Simulation summary

formula; case; method; remark; result
gas-phase reaction Mo(OMe)6 → MoH(OMe)5 + HCHO; -; transition-state theory on r2SCAN-D4//PBE0-D3(BJ); not checked against measurements; "log10 of the high-pressure rate constant in s⁻¹ (200 °C) -10.3; log10 of the high-pressure rate constant in s⁻¹ (300 °C) -6.2; log10 of the high-pressure rate constant in s⁻¹ (400 °C) -3.3"
a-InGaZnO4 at a low density of 5.53 g/cm³; "In atom (with a share of the trapped electrons; neighbours O at 2.15, 2.15, 2.15 and 2.47 Å; nearest metal In at 2.75 Å; 2.03 Å from the defect) at an O vacancy (charge 0; the missing O was bonded to 2 In and 1 Ga; nearest metals In at 1.5 Å, In at 2.0 Å, Ga at 2.9 Å, Ga at 3.2 Å and In at 3.2 Å)"; LAK on r2SCAN geometries; "such values missed their lab check, which had only other elements; a learned potential made the glass"; "quadrupole coupling C_Q of ¹¹⁵In -295 MHz; field-gradient asymmetry η 0.60"